Relaxed structures from a DFT study of these cases:
- triisobutylaluminium adsorbed on a full inhibitor layer of butanethiol (bound by BuSH → C4H9S* + ½ H2; 5.7 per nm²) on bare Ru(0001)
- the reaction Al(iBu)3 → C12H26Al* + H* (by C-H scission; Al(iBu)3 = triisobutylaluminium) at a full inhibitor layer of butanethiol (bound by BuSH → C4H9S* + ½ H2; 5.7 per nm²) on bare Ru(0001)
- the reaction [C4H9S]* + Al(iBu)3 → iBu* + [C4H9S]Al(iBu)2 (Al(iBu)3 = triisobutylaluminium) at a full inhibitor layer of butanethiol (bound by BuSH → C4H9S* + ½ H2; 5.7 per nm²) on bare Ru(0001)
- the reaction Al(iBu)3 → Al(iBu)2* + iBu* (Al(iBu)3 = triisobutylaluminium) at a full inhibitor layer of butanethiol (bound by BuSH → C4H9S* + ½ H2; 5.7 per nm²) on bare Ru(0001)
- triisobutylaluminium adsorbed on a full inhibitor layer of butanethiol (bound by BuSH → C4H9S* + ½ H2; 5.7 per nm²), less one molecule per cell, on bare Ru(0001)
- the reaction Al(iBu)3 → C12H26Al* + H* (by C-H scission; Al(iBu)3 = triisobutylaluminium) at a full inhibitor layer of butanethiol (bound by BuSH → C4H9S* + ½ H2; 5.7 per nm²), less one molecule per cell, on bare Ru(0001)
- the reaction [C4H9S]* + Al(iBu)3 → iBu* + [C4H9S]Al(iBu)2 (Al(iBu)3 = triisobutylaluminium) at a full inhibitor layer of butanethiol (bound by BuSH → C4H9S* + ½ H2; 5.7 per nm²), less one molecule per cell, on bare Ru(0001)
- the reaction Al(iBu)3 → Al(iBu)2* + iBu* (Al(iBu)3 = triisobutylaluminium) at a full inhibitor layer of butanethiol (bound by BuSH → C4H9S* + ½ H2; 5.7 per nm²), less one molecule per cell, on bare Ru(0001)

They can include metastable forms and reference structures, such as a clean host or a free molecule. Learned potentials proposed many of the starting structures, and made any amorphous part.

A slab (AlC44H99Ru100S8), relaxed in r2SCAN+rVV10 with the first 50 atoms held:
252
Lattice="13.485 0 0 -6.7425 11.6784 0 0 0 32.5" pbc="T T F"
Ru 0 1.557 6
Ru 2.697 1.557 6
Ru 5.394 1.557 6
Ru 8.091 1.557 6
Ru 10.788 1.557 6
Ru -1.349 3.893 6
Ru 1.348 3.893 6
Ru 4.045 3.893 6
Ru 6.742 3.893 6
Ru 9.439 3.893 6
Ru -2.697 6.229 6
Ru 0 6.229 6
Ru 2.697 6.229 6
Ru 5.394 6.229 6
Ru 8.091 6.229 6
Ru -4.046 8.564 6
Ru -1.349 8.564 6
Ru 1.348 8.564 6
Ru 4.045 8.564 6
Ru 6.742 8.564 6
Ru -5.394 10.9 6
Ru -2.697 10.9 6
Ru 0 10.9 6
Ru 2.697 10.9 6
Ru 5.394 10.9 6
Ru 1.348 0.779 8.126
Ru 4.045 0.779 8.126
Ru 6.742 0.779 8.126
Ru 9.439 0.779 8.126
Ru 12.136 0.779 8.126
Ru 0 3.114 8.126
Ru 2.697 3.114 8.126
Ru 5.394 3.114 8.126
Ru 8.091 3.114 8.126
Ru 10.788 3.114 8.126
Ru -1.349 5.45 8.126
Ru 1.348 5.45 8.126
Ru 4.045 5.45 8.126
Ru 6.742 5.45 8.126
Ru 9.439 5.45 8.126
Ru -2.697 7.786 8.126
Ru 0 7.786 8.126
Ru 2.697 7.786 8.126
Ru 5.394 7.786 8.126
Ru 8.091 7.786 8.126
Ru -4.046 10.121 8.126
Ru -1.349 10.121 8.126
Ru 1.348 10.121 8.126
Ru 4.045 10.121 8.126
Ru 6.742 10.121 8.126
Ru 5.386 1.556 10.236
Ru 8.092 1.554 10.232
Ru 10.791 1.558 10.23
Ru -1.357 3.89 10.249
Ru 6.737 3.897 10.246
Ru -2.705 6.244 10.228
Ru -0.006 6.228 10.233
Ru 5.4 6.233 10.24
Ru 8.09 6.227 10.247
Ru -4.046 8.573 10.23
Ru 4.05 8.561 10.238
Ru 6.741 8.565 10.245
Ru 0.007 10.906 10.247
Ru 2.705 10.901 10.24
Ru 0.01 1.553 10.255
Ru 2.683 1.56 10.261
Ru 1.356 3.888 10.256
Ru 4.04 3.892 10.257
Ru 9.444 3.893 10.253
Ru 2.696 6.234 10.276
Ru -1.351 8.554 10.252
Ru 1.354 8.555 10.259
Ru -5.389 10.907 10.262
Ru -2.706 10.904 10.258
Ru 5.395 10.897 10.265
Ru 12.187 0.743 12.339
Ru 1.345 0.779 12.311
Ru 4.02 0.767 12.327
Ru 6.791 0.774 12.302
Ru 9.448 0.764 12.291
Ru 0.004 3.143 12.324
Ru 5.414 3.106 12.315
Ru 10.79 3.096 12.318
Ru 8.087 3.154 12.311
Ru 4.049 5.426 12.332
Ru 9.425 5.422 12.318
Ru -1.357 5.455 12.298
Ru 1.331 5.474 12.31
Ru 6.737 5.471 12.279
Ru -2.701 7.764 12.321
Ru 0.001 7.821 12.326
Ru 2.703 7.766 12.345
Ru 5.412 7.773 12.324
Ru 8.049 7.766 12.319
Ru -1.349 10.11 12.304
Ru 1.352 10.125 12.315
Ru 4.057 10.122 12.329
Ru 6.752 10.15 12.289
Ru 2.694 3.14 12.362
Ru -4.058 10.167 12.351
S 5.423 1.476 13.993
S 10.773 1.451 14.05
S -4.091 8.54 13.989
S -0.231 4.644 14.117
S 4.112 8.542 14.076
S 0.052 9.353 14.089
S 3.611 4.249 14.309
S 8.749 4.305 14.277
H 0.199 1.37 15.138
H 7.517 6.235 15.093
H 6.584 4.741 15.316
H 1.747 0.582 15.406
H 8.894 0.836 15.39
H -2.095 3.91 15.409
C 7.578 5.19 15.411
H 2.512 6.106 15.438
C 9.968 0.798 15.591
H 3.531 11.426 15.622
H 1.586 2.311 15.699
C -1.082 4.198 15.695
H 1.662 4.578 15.681
C 2.646 5.047 15.673
H 5.152 7.112 15.676
H 1.176 7.984 15.669
C 4.923 8.18 15.713
H 5.863 8.74 15.676
C 5.049 1.275 15.774
C 1.071 1.351 15.801
C -4.13 8.464 15.827
C 0.298 8.628 15.766
H -2.366 9.66 15.847
H 5.066 0.194 15.936
H 4.02 1.629 15.886
H -0.576 7.992 15.927
H -0.551 3.315 16.055
H -3.744 7.473 16.085
H 8.301 8.517 16.111
H -3.821 10.531 16.269
H 7.038 1.759 16.445
H -1.743 6.107 16.428
C -3.297 9.582 16.42
H 5.888 3.085 16.545
C 6 2.007 16.696
C -1.077 5.294 16.743
H 1.333 10.282 16.674
H 5.847 11.366 16.656
C 10.349 1.566 16.836
H 9.958 2.586 16.761
C 8.151 5.057 16.814
H 9.194 5.401 16.802
H -0.075 5.728 16.837
H 11.437 1.654 16.908
H 3.159 7.962 16.908
C 4.084 8.548 16.92
H 3.788 9.602 16.86
C 0.456 9.656 16.871
H -0.41 10.326 16.88
H 3.671 3.759 17.046
C 3.363 4.811 16.991
H 4.289 5.398 17.025
H -6.105 10.575 16.994
H 8.189 3.997 17.093
C 0.696 1.047 17.249
C 6.717 11.383 17.32
H 7.281 6.877 17.536
H -0.009 1.817 17.594
H 2.702 0.433 17.772
H 6.354 5.446 17.918
C 7.377 5.836 17.863
C -2.972 9.362 17.896
H 8.721 0.788 18.003
H 10.936 4.368 18.014
H -2.321 8.485 17.975
C 9.809 0.89 18.089
C 5.703 1.643 18.149
H 2.379 2.108 18.052
C -1.521 4.736 18.096
H 3.462 11.547 18.139
C 1.926 1.107 18.163
H 1.584 4.526 18.157
C 2.498 5.13 18.207
H 2.17 6.176 18.167
C 4.839 8.299 18.226
H 1.508 8.372 18.226
H 5.787 8.849 18.197
C 0.588 8.962 18.226
H 5.926 0.581 18.298
H 4.629 1.752 18.328
H -0.909 3.856 18.331
H 5.106 7.241 18.285
H -0.227 8.241 18.337
H -2.386 10.212 18.264
H 6.377 11.153 18.336
H -4.804 8.327 18.457
C -4.185 9.16 18.793
H -4.821 10.049 18.792
H 7.543 2.461 18.95
H -2.032 6.621 19.047
H 6.147 3.525 19.116
C 6.472 2.483 19.155
C -1.419 5.736 19.237
C 8.029 5.78 19.238
H 9.053 6.161 19.198
H 9.776 2.66 19.346
H 1.368 10.669 19.322
C 10.167 1.639 19.364
H -0.387 6.072 19.372
H 3.744 9.734 19.442
C 0.59 9.909 19.418
H 11.252 1.708 19.479
C 3.222 4.859 19.518
C 4.06 8.689 19.475
H -0.369 10.426 19.516
H 3.539 3.813 19.578
H 8.077 4.755 19.61
H 4.123 5.473 19.609
H 3.163 8.077 19.592
H -3.887 8.954 19.823
H 7.481 6.378 19.971
Al 1.838 0.833 20.108
H 9.766 1.142 20.249
H 6.323 2.124 20.176
H -1.757 5.298 20.179
H 4.373 0.648 20.392
H 2.59 5.068 20.384
H 4.668 8.554 20.372
H 0.767 9.369 20.35
H 5.529 11.402 20.437
H -0.362 1.983 20.839
H 7.511 10.036 20.905
C 3.519 0.335 21.008
H -3.166 10.914 21.02
C 0.227 1.133 21.208
C 6.047 11.589 21.387
C 6.857 10.34 21.731
H 4.494 2.792 21.817
H 6.212 9.488 21.96
H 2.746 2.787 22.07
H 11.167 1.074 22.246
H 0.577 1.433 22.207
C 3.717 0.866 22.434
C 3.695 2.392 22.449
C 11.728 0.161 22.454
H 5.874 0.688 22.465
H 4.276 11.009 22.519
H -5.995 10.522 22.605
C 5.015 0.351 23.054
H 2.884 0.512 23.057
H -1.707 10.937 23.071
H 12.199 0.278 23.434
H 3.836 2.791 23.457
H 5.148 0.711 24.077

A slab (C32H72Ru100S8), relaxed in r2SCAN+rVV10 with the first 50 atoms held:
212
Lattice="13.485 0 0 -6.7425 11.6784 0 0 0 27.5" pbc="T T F"
Ru 0 1.557 6
Ru 2.697 1.557 6
Ru 5.394 1.557 6
Ru 8.091 1.557 6
Ru 10.788 1.557 6
Ru -1.349 3.893 6
Ru 1.348 3.893 6
Ru 4.045 3.893 6
Ru 6.742 3.893 6
Ru 9.439 3.893 6
Ru -2.697 6.229 6
Ru 0 6.229 6
Ru 2.697 6.229 6
Ru 5.394 6.229 6
Ru 8.091 6.229 6
Ru -4.046 8.564 6
Ru -1.349 8.564 6
Ru 1.348 8.564 6
Ru 4.045 8.564 6
Ru 6.742 8.564 6
Ru -5.394 10.9 6
Ru -2.697 10.9 6
Ru 0 10.9 6
Ru 2.697 10.9 6
Ru 5.394 10.9 6
Ru 1.348 0.779 8.126
Ru 4.045 0.779 8.126
Ru 6.742 0.779 8.126
Ru 9.439 0.779 8.126
Ru 12.136 0.779 8.126
Ru 0 3.114 8.126
Ru 2.697 3.114 8.126
Ru 5.394 3.114 8.126
Ru 8.091 3.114 8.126
Ru 10.788 3.114 8.126
Ru -1.349 5.45 8.126
Ru 1.348 5.45 8.126
Ru 4.045 5.45 8.126
Ru 6.742 5.45 8.126
Ru 9.439 5.45 8.126
Ru -2.697 7.786 8.126
Ru 0 7.786 8.126
Ru 2.697 7.786 8.126
Ru 5.394 7.786 8.126
Ru 8.091 7.786 8.126
Ru -4.046 10.121 8.126
Ru -1.349 10.121 8.126
Ru 1.348 10.121 8.126
Ru 4.045 10.121 8.126
Ru 6.742 10.121 8.126
Ru 5.386 1.557 10.237
Ru 8.092 1.556 10.236
Ru 10.791 1.558 10.231
Ru -1.357 3.889 10.249
Ru 6.738 3.898 10.245
Ru -2.703 6.243 10.231
Ru -0.005 6.227 10.233
Ru 5.4 6.233 10.24
Ru 8.093 6.227 10.246
Ru -4.045 8.574 10.231
Ru 4.051 8.561 10.236
Ru 6.741 8.564 10.249
Ru 0.006 10.907 10.246
Ru 2.704 10.904 10.238
Ru 0.012 1.548 10.253
Ru 2.685 1.56 10.262
Ru 1.357 3.886 10.256
Ru 4.04 3.893 10.257
Ru 9.444 3.892 10.254
Ru 2.697 6.233 10.275
Ru -1.353 8.555 10.255
Ru 1.355 8.555 10.259
Ru -5.388 10.908 10.258
Ru -2.705 10.905 10.251
Ru 5.395 10.898 10.265
Ru 12.193 0.742 12.347
Ru 1.347 0.776 12.311
Ru 4.021 0.766 12.329
Ru 6.791 0.778 12.306
Ru 9.451 0.766 12.293
Ru 0.013 3.132 12.321
Ru 5.415 3.107 12.312
Ru 10.791 3.096 12.319
Ru 8.089 3.159 12.316
Ru 4.047 5.425 12.334
Ru 9.428 5.417 12.317
Ru -1.358 5.451 12.3
Ru 1.33 5.47 12.311
Ru 6.737 5.474 12.276
Ru -2.695 7.761 12.324
Ru 0.003 7.819 12.325
Ru 2.699 7.765 12.341
Ru 5.415 7.772 12.329
Ru 8.055 7.77 12.316
Ru -1.347 10.11 12.303
Ru 1.353 10.13 12.312
Ru 4.054 10.124 12.323
Ru -4.057 10.164 12.347
Ru 6.757 10.152 12.289
Ru 2.697 3.138 12.366
S 5.417 1.497 13.999
S -4.092 8.557 13.995
S 10.775 1.459 14.052
S -0.21 4.623 14.096
S 4.103 8.559 14.055
S 0.023 9.36 14.072
S 3.596 4.259 14.317
S 8.735 4.328 14.29
H 7.447 6.295 14.915
H 6.564 4.802 15.293
C 7.543 5.288 15.337
H 8.872 1.008 15.412
H -1.951 3.711 15.422
H 2.358 6.077 15.379
C 9.937 0.831 15.585
H 3.373 11.431 15.557
C -0.989 4.146 15.697
H 1.66 4.487 15.709
C 2.592 5.047 15.66
C 4.839 8.365 15.746
H 5.691 9.052 15.744
C 5.024 1.397 15.788
H 5.217 7.34 15.768
H 0.935 7.99 15.783
C 0.095 8.691 15.783
C -4.274 8.78 15.816
H -4.009 10.896 15.775
H 3.991 1.749 15.863
H -0.829 8.118 15.897
H -2.522 9.983 15.879
H 5.048 0.329 16.011
H 8.135 8.829 15.993
H -0.352 3.359 16.114
H -1.819 6.051 16.197
H -3.874 7.873 16.282
C -3.546 10.03 16.262
H 7.001 1.937 16.452
H 5.838 3.254 16.467
C 5.958 2.187 16.679
C -1.147 5.311 16.651
C 8.11 5.334 16.747
H 9.133 5.729 16.702
H 1.155 10.325 16.705
H 10.208 2.555 16.816
H -0.183 5.81 16.803
H 3.412 9.622 16.754
H -0.592 10.461 16.794
H 11.513 1.381 16.945
C 10.425 1.484 16.859
H 3.08 7.904 16.886
C 3.887 8.645 16.893
C 0.236 9.748 16.861
C 3.339 4.945 16.979
H 4.22 5.596 16.964
H 3.718 3.923 17.097
H 8.197 4.314 17.143
H 7.133 7.176 17.247
C 7.275 6.185 17.692
H 10.77 4.456 17.848
H 6.274 5.748 17.774
C -3.539 10.21 17.779
H -5.508 11.112 17.879
H 8.66 0.964 17.968
C -1.705 4.849 17.996
H -2.963 11.112 18.018
C 9.747 0.875 18.082
C 5.656 1.906 18.15
H 2.072 6.299 18.085
H 3.218 11.48 18.108
H 1.589 4.62 18.184
C 2.465 5.28 18.184
C 4.622 8.61 18.234
C 0.238 9.093 18.239
H -3.004 9.373 18.245
H 5.411 9.372 18.221
H 4.58 2.029 18.325
H 5.133 7.649 18.331
H -0.638 8.442 18.316
H 1.109 8.435 18.314
H 7.992 9.393 18.28
H 5.879 0.855 18.36
H -1.105 4.011 18.369
C -4.935 10.327 18.381
H -2.294 6.823 18.668
H 7.508 2.708 18.946
H 6.164 3.848 18.957
C -1.734 5.959 19.037
H 8.856 6.852 19.012
C 6.431 2.8 19.105
C 7.897 6.332 19.073
H -0.722 6.299 19.272
H 1.039 10.81 19.305
C 10.188 1.519 19.389
H 9.969 2.59 19.393
C 3.723 8.822 19.444
H 3.2 9.778 19.395
C 0.231 10.081 19.396
H -4.893 10.568 19.445
H -0.711 10.632 19.431
H 11.265 1.403 19.536
C 3.218 5.135 19.5
H 8.08 5.356 19.53
H 4.101 5.779 19.522
H 2.969 8.037 19.519
H 3.56 4.106 19.639
H 7.253 6.903 19.746
H -2.205 5.629 19.965
H 6.227 2.547 20.148
H 9.682 1.072 20.248
H 2.593 5.398 20.357
H 4.304 8.809 20.369
H 0.35 9.569 20.354

A slab (C32H72Ru100S8), relaxed in r2SCAN+rVV10 with the first 50 atoms held:
212
Lattice="13.485 0 0 -6.7425 11.6784 0 0 0 27.5" pbc="T T F"
Ru 0 1.557 6
Ru 2.697 1.557 6
Ru 5.394 1.557 6
Ru 8.091 1.557 6
Ru 10.788 1.557 6
Ru -1.349 3.893 6
Ru 1.348 3.893 6
Ru 4.045 3.893 6
Ru 6.742 3.893 6
Ru 9.439 3.893 6
Ru -2.697 6.229 6
Ru 0 6.229 6
Ru 2.697 6.229 6
Ru 5.394 6.229 6
Ru 8.091 6.229 6
Ru -4.046 8.564 6
Ru -1.349 8.564 6
Ru 1.348 8.564 6
Ru 4.045 8.564 6
Ru 6.742 8.564 6
Ru -5.394 10.9 6
Ru -2.697 10.9 6
Ru 0 10.9 6
Ru 2.697 10.9 6
Ru 5.394 10.9 6
Ru 1.348 0.779 8.126
Ru 4.045 0.779 8.126
Ru 6.742 0.779 8.126
Ru 9.439 0.779 8.126
Ru 12.136 0.779 8.126
Ru 0 3.114 8.126
Ru 2.697 3.114 8.126
Ru 5.394 3.114 8.126
Ru 8.091 3.114 8.126
Ru 10.788 3.114 8.126
Ru -1.349 5.45 8.126
Ru 1.348 5.45 8.126
Ru 4.045 5.45 8.126
Ru 6.742 5.45 8.126
Ru 9.439 5.45 8.126
Ru -2.697 7.786 8.126
Ru 0 7.786 8.126
Ru 2.697 7.786 8.126
Ru 5.394 7.786 8.126
Ru 8.091 7.786 8.126
Ru -4.046 10.121 8.126
Ru -1.349 10.121 8.126
Ru 1.348 10.121 8.126
Ru 4.045 10.121 8.126
Ru 6.742 10.121 8.126
Ru 5.386 1.557 10.237
Ru 8.091 1.555 10.236
Ru 10.791 1.558 10.231
Ru -1.357 3.89 10.247
Ru 6.738 3.898 10.244
Ru -2.704 6.243 10.233
Ru -0.006 6.226 10.233
Ru 5.401 6.233 10.239
Ru 8.092 6.227 10.246
Ru -4.046 8.573 10.232
Ru 4.051 8.561 10.236
Ru 6.743 8.564 10.248
Ru -2.705 10.906 10.248
Ru 0.006 10.907 10.247
Ru 2.704 10.902 10.239
Ru 0.011 1.547 10.254
Ru 2.685 1.561 10.263
Ru 1.358 3.886 10.255
Ru 4.041 3.892 10.257
Ru 9.445 3.893 10.253
Ru 2.696 6.233 10.274
Ru -1.353 8.556 10.256
Ru 1.354 8.555 10.257
Ru -5.387 10.908 10.259
Ru 5.395 10.898 10.265
Ru 12.192 0.741 12.347
Ru 1.349 0.775 12.312
Ru 4.022 0.766 12.329
Ru 6.79 0.778 12.308
Ru 9.45 0.766 12.291
Ru 0.013 3.129 12.319
Ru 5.412 3.108 12.312
Ru 10.791 3.094 12.319
Ru 8.088 3.158 12.313
Ru -1.358 5.449 12.3
Ru 4.048 5.425 12.329
Ru 9.426 5.419 12.319
Ru 1.329 5.47 12.309
Ru 6.737 5.474 12.277
Ru -2.693 7.759 12.325
Ru 0.003 7.819 12.323
Ru 2.702 7.766 12.341
Ru 5.415 7.771 12.325
Ru 8.058 7.772 12.321
Ru -1.346 10.111 12.303
Ru 1.355 10.13 12.314
Ru 4.057 10.125 12.323
Ru -4.055 10.161 12.347
Ru 6.759 10.152 12.289
Ru 2.696 3.141 12.368
S 5.408 1.504 14.005
S -4.098 8.567 14.011
S 10.766 1.471 14.056
S -0.216 4.61 14.094
S 4.102 8.548 14.055
S 0.02 9.358 14.069
S 3.593 4.295 14.326
S 8.731 4.322 14.287
H 7.433 6.263 14.976
H 6.551 4.754 15.289
H 8.809 1.226 15.385
H -1.922 3.657 15.436
C 7.528 5.241 15.359
H 2.664 6.261 15.408
H -3.91 10.916 15.489
H 3.127 11.488 15.495
C 9.838 0.9 15.56
H 1.612 4.86 15.59
C 2.647 5.192 15.642
C -0.986 4.151 15.703
C 4.824 8.201 15.726
H 5.839 8.603 15.669
C 4.906 1.371 15.765
H 3.872 1.727 15.781
H 4.89 7.111 15.779
H 0.827 7.926 15.784
C 0.055 8.701 15.785
C -4.443 8.882 15.802
H -0.916 8.213 15.912
H 7.953 8.968 15.862
H 4.911 0.298 15.966
H -1.918 6.029 16.123
H -0.312 3.415 16.153
H -4.124 7.988 16.345
H -2.683 9.979 16.331
C -3.763 10.155 16.265
H 5.722 3.203 16.514
H 6.831 1.839 16.602
C -1.213 5.342 16.608
C 5.783 2.133 16.734
H -0.276 5.896 16.741
H 1.301 10.183 16.721
H -0.407 10.579 16.733
C 8.085 5.228 16.774
H 9.106 5.63 16.755
C 0.303 9.752 16.849
H 3.996 9.88 16.774
H 11.458 1.19 16.947
C 10.394 1.437 16.859
H 10.32 2.529 16.858
H 3.014 8.423 16.862
C 4.047 8.791 16.884
C 3.252 4.875 16.998
H 4.284 5.244 17.043
H 3.316 3.787 17.113
H 8.174 4.19 17.123
H 7.147 7.058 17.383
H -5.37 10.886 17.483
C -4.302 10.669 17.599
H 10.749 4.463 17.849
H 6.224 5.623 17.764
C 7.241 6.031 17.752
H -3.819 11.627 17.822
H 8.558 1.085 17.92
C -1.746 4.911 17.974
H 2.354 6.537 18.031
C 9.626 0.878 18.052
H 1.43 5.051 18.124
H 2.975 11.466 18.052
C 5.338 1.867 18.17
C 2.449 5.452 18.159
C 4.696 8.431 18.22
H 5.721 8.823 18.236
C 0.153 9.131 18.236
H 4.274 2.111 18.264
H 4.79 7.342 18.281
H 0.85 8.289 18.323
H -0.847 8.694 18.312
H 5.418 0.793 18.372
H -1.105 4.12 18.381
H -2.432 6.881 18.563
H -4.607 8.759 18.592
C -4.093 9.708 18.761
H -3.03 9.488 18.901
H 5.997 3.729 19.045
C -1.823 6.064 18.962
H 7.2 2.442 19.129
C 6.13 2.657 19.2
C 7.81 6.04 19.163
H -0.829 6.468 19.167
H 8.808 6.483 19.18
H 1.365 10.55 19.347
C 10.102 1.44 19.383
H 9.98 2.526 19.415
H 2.911 8.552 19.446
C 3.933 8.939 19.434
H 3.875 10.03 19.441
C 0.372 10.101 19.388
H -0.358 10.913 19.364
H 11.162 1.225 19.542
C 3.077 5.145 19.512
H 7.898 5.025 19.559
H 4.086 5.559 19.583
H 3.156 4.065 19.668
H -4.472 10.121 19.698
H 7.18 6.612 19.848
H -2.264 5.754 19.912
H 9.545 1.017 20.222
H 5.81 2.426 20.218
H 2.489 5.56 20.334
H 4.416 8.628 20.362
H 0.273 9.596 20.351

A slab (AlC44H99Ru100S8), relaxed in r2SCAN+rVV10 with the first 50 atoms held:
252
Lattice="13.485 0 0 -6.7425 11.6784 0 0 0 32.5" pbc="T T F"
Ru 0 1.557 6
Ru 2.697 1.557 6
Ru 5.394 1.557 6
Ru 8.091 1.557 6
Ru 10.788 1.557 6
Ru -1.349 3.893 6
Ru 1.348 3.893 6
Ru 4.045 3.893 6
Ru 6.742 3.893 6
Ru 9.439 3.893 6
Ru -2.697 6.229 6
Ru 0 6.229 6
Ru 2.697 6.229 6
Ru 5.394 6.229 6
Ru 8.091 6.229 6
Ru -4.046 8.564 6
Ru -1.349 8.564 6
Ru 1.348 8.564 6
Ru 4.045 8.564 6
Ru 6.742 8.564 6
Ru -5.394 10.9 6
Ru -2.697 10.9 6
Ru 0 10.9 6
Ru 2.697 10.9 6
Ru 5.394 10.9 6
Ru 1.348 0.779 8.126
Ru 4.045 0.779 8.126
Ru 6.742 0.779 8.126
Ru 9.439 0.779 8.126
Ru 12.136 0.779 8.126
Ru 0 3.114 8.126
Ru 2.697 3.114 8.126
Ru 5.394 3.114 8.126
Ru 8.091 3.114 8.126
Ru 10.788 3.114 8.126
Ru -1.349 5.45 8.126
Ru 1.348 5.45 8.126
Ru 4.045 5.45 8.126
Ru 6.742 5.45 8.126
Ru 9.439 5.45 8.126
Ru -2.697 7.786 8.126
Ru 0 7.786 8.126
Ru 2.697 7.786 8.126
Ru 5.394 7.786 8.126
Ru 8.091 7.786 8.126
Ru -4.046 10.121 8.126
Ru -1.349 10.121 8.126
Ru 1.348 10.121 8.126
Ru 4.045 10.121 8.126
Ru 6.742 10.121 8.126
Ru 5.392 1.557 10.234
Ru 8.096 1.555 10.22
Ru 10.792 1.556 10.236
Ru 1.354 3.882 10.247
Ru 6.741 3.897 10.249
Ru -2.705 6.246 10.23
Ru -0.007 6.227 10.227
Ru 8.089 6.229 10.247
Ru -4.047 8.568 10.235
Ru -1.35 8.552 10.243
Ru 1.348 8.556 10.244
Ru 4.048 8.559 10.226
Ru -2.706 10.903 10.247
Ru 0.008 10.905 10.236
Ru 2.705 10.902 10.237
Ru 0.012 1.55 10.261
Ru 2.673 1.556 10.268
Ru -1.36 3.893 10.256
Ru 4.045 3.895 10.26
Ru 9.444 3.895 10.253
Ru 2.695 6.23 10.26
Ru 5.398 6.237 10.256
Ru 6.738 8.567 10.257
Ru -5.393 10.914 10.268
Ru 5.404 10.9 10.26
Ru 4.062 0.776 12.293
Ru 6.799 0.775 12.282
Ru 9.445 0.773 12.289
Ru 5.426 3.114 12.309
Ru 10.786 3.107 12.315
Ru -0.006 3.19 12.346
Ru 2.715 3.16 12.332
Ru 8.091 3.152 12.307
Ru 4.044 5.43 12.339
Ru 9.421 5.427 12.325
Ru -1.361 5.459 12.295
Ru 1.338 5.475 12.299
Ru 6.744 5.469 12.283
Ru -2.695 7.763 12.318
Ru 0.001 7.827 12.316
Ru 2.682 7.764 12.31
Ru 5.427 7.766 12.345
Ru 8.066 7.77 12.32
Ru -4.046 10.139 12.318
Ru -1.348 10.11 12.29
Ru 1.346 10.12 12.307
Ru 4.05 10.119 12.311
Ru 6.749 10.146 12.296
Ru 12.13 0.738 12.357
Ru 1.415 0.757 12.463
H 0.041 1.602 13.285
S 5.485 1.435 13.996
S -4.066 8.515 14.013
S 4.003 8.518 13.991
S 10.717 1.401 14.088
S -0.253 4.698 14.133
S 0.041 9.37 14.092
S 3.619 4.205 14.315
S 8.712 4.303 14.285
C 1.981 0.791 14.59
H 2.608 1.681 14.677
H -4.108 11.601 14.74
H 6.426 11.018 14.838
H 7.383 6.145 15.161
H 6.524 4.604 15.322
H -2.087 3.822 15.389
C 7.494 5.095 15.445
H 9.06 0.385 15.476
H 2.095 5.743 15.453
H 1.238 7.898 15.51
H 0.28 1.653 15.589
C 10.109 0.623 15.67
C 0.974 0.818 15.744
C 5.333 0.904 15.736
H 1.694 4.044 15.707
C -1.095 4.168 15.688
C 2.516 4.763 15.688
C 0.342 8.497 15.688
H -0.498 7.81 15.808
C -4.262 8.178 15.809
C 3.916 8.368 15.822
H 5.959 8.951 15.756
C 6.915 11.215 15.802
H 3.932 11.371 15.765
H -0.99 11.573 15.753
H 4.257 0.844 15.911
H 9.38 7.103 15.915
H 3.354 7.455 16.027
H 8.176 8.4 16.03
H -5.902 10.376 16.018
H -0.52 3.313 16.053
H 3.333 9.228 16.163
H -3.245 10.008 16.318
H -1.851 6.041 16.421
H 5.701 7.33 16.353
C 5.315 8.351 16.402
H 7.073 1.862 16.574
H 9.824 2.516 16.613
H 5.625 2.857 16.557
H -2.313 8.554 16.62
H 6.144 11.242 16.574
C 5.988 1.838 16.729
C -1.16 5.252 16.744
C -3.32 8.978 16.686
H 1.28 10.173 16.658
C 10.271 1.546 16.859
C 8.052 4.933 16.856
H 9.11 5.224 16.857
H -0.176 5.718 16.862
C 0.501 9.431 16.871
H 11.335 1.731 17.05
H 2.326 1.982 16.989
C 3.245 4.749 17.021
H 4.056 5.488 17.02
H -0.427 9.99 17.034
H 2.555 0.278 17.089
C 1.753 1.045 17.066
H 8.034 3.873 17.129
H 3.721 3.772 17.171
H 7.325 6.802 17.607
C 5.371 8.898 17.823
H 4.894 9.884 17.83
H 8.574 0.708 17.88
H 6.258 5.447 17.916
C 7.311 5.749 17.906
H 1.749 8.056 17.933
H 10.858 4.272 17.977
H 1.781 5.985 17.988
C 9.608 0.986 18.114
C 5.641 1.398 18.15
C -1.614 4.672 18.083
C 0.851 8.649 18.133
C -3.791 8.979 18.138
H 6.418 9.069 18.094
H 4.562 1.213 18.197
H 1.484 4.272 18.153
C 2.281 5.029 18.171
H -4.726 9.555 18.201
H -0.978 3.81 18.328
H 0.053 7.925 18.332
H 10.113 0.059 18.41
H 6.125 0.437 18.361
H -4.053 7.959 18.442
H 5.677 11.636 18.54
H 3.668 7.798 18.586
H -2.45 10.554 18.782
Al 1.171 0.893 18.948
H 5.227 7.053 18.928
C 4.705 8.007 18.856
H 9.123 2.903 18.992
H 5.517 3.369 19.034
H -2.157 6.566 18.988
H -1.857 8.927 19.103
C -2.754 9.55 19.091
C 6.023 2.416 19.21
H 7.095 2.604 19.197
C -1.567 5.676 19.224
H 1.933 10.192 19.202
C 9.616 1.971 19.275
C 7.903 5.624 19.304
H 8.973 5.849 19.296
H -0.541 6 19.418
C 1.084 9.522 19.357
C 12.833 0.383 19.46
C 2.938 5.052 19.542
H 12.306 1.342 19.557
H 10.632 2.231 19.573
H 3.764 5.759 19.575
H 0.21 10.141 19.577
H 7.783 4.617 19.705
H 3.337 4.072 19.807
H 4.701 8.462 19.847
H 3.208 2.088 19.873
H 7.425 6.316 20.002
H 6.977 9.484 20.048
H -1.963 5.25 20.149
H -3.132 9.61 20.114
H 3.301 0.393 20.182
H 9.102 1.567 20.15
H 5.754 2.072 20.211
H 1.295 8.916 20.241
C 2.611 1.247 20.251
H 2.223 5.34 20.315
H 4.779 10.644 20.399
C 5.716 11.161 20.655
C 6.769 10.088 20.933
H -5.776 10.55 21.25
H 0.528 2.714 21.283
C 2.287 1.495 21.731
H 1.979 3.634 21.685
H 6.451 9.41 21.73
H 11.392 1.027 21.751
C 12.178 0.287 21.921
C 1.414 2.733 21.925
H 1.732 0.63 22.112
H 4.149 2.482 22.231
H -0.415 0.818 22.256
H 4.184 0.733 22.478
C 3.559 1.624 22.569
H 5.114 11.312 22.735
H 1.071 2.822 22.959
H 3.332 1.772 23.629
